- SnGeCO (#156): PBEsol volume 15.2 Å3/atom
- eta-AuSn4 (Ccce), -0.5% biaxial strain in the (001) plane: LDA+SOC DOS near EF (about ±0.2 eV) 0.450 states/eV per atom
- BaPbTi2O6 (P4mm): PBEsol+U calculated energy band gap 2.14 eV
- Co2CuAg (#156): PW91 (remark: doubtful) spin polarization P close to the Fermi level -47.23 %
- Ni4AgCuSn2 (R-3m), +1.5% uniaxial strain along [0001]: PBEsol average Poisson strain -0.404 %
- ordered Cs0.5Li1.5S (#164), (0001)-plane biaxial strain: -1%: r²SCAN hole conductivity effective mass (directional harmonic mean) 2.474 m_0
- ordered Sc0.5In0.5N (#166): PET-OMat-S (machine-learned potential) arithmetic mean of the Voigt and Reuss shear moduli 94.54 GPa, Young's modulus (Voigt–Reuss–Hill average) 240.6 GPa, single-crystal elastic constant C11 342.4 GPa, single-crystal elastic constant C12 107.1 GPa, single-crystal elastic constant C13 92.28 GPa, single-crystal elastic constant C33 319.9 GPa
- Li2PbGeTe4 (#82): SevenNet-0+D3(BJ) (machine-learned potential) lowest optical phonon frequency at Γ (imaginary shown as negative) 14.57 1/cm
- Ag3PO3 (#161): PBEsol volume 13.2 Å3/atom
- PbFCl (P63/mmc), -0.5% uniaxial strain along [0001]: PBEsol (remark: doubtful) CBM effective mass 0.59 m_0
- Al6PAs5 (#156): PBEsol calculated energy band gap 1.27 eV
- ordered Cd0.25Zn0.75S (#156): r²SCAN volume 20.9 Å3/atom
- MoAg (#65), (010)-plane biaxial strain: -1.2%: PBE calculated energy band gap 0.00 eV
- SnSi2 (P3m1): GFN1-xTB (tight binding) volume 25.2 Å3/atom
- Hg2Ge (Fm-3m): PET-MAD-S 1.6 (machine-learned potential) volume 24.8 Å3/atom
- tungsten digermanide (#139), (100)-plane biaxial strain: +0.5%: CHGNet 0.3.0 (machine-learned potential) (remark: without LO-TO splitting) top zone-centre optical mode 192 1/cm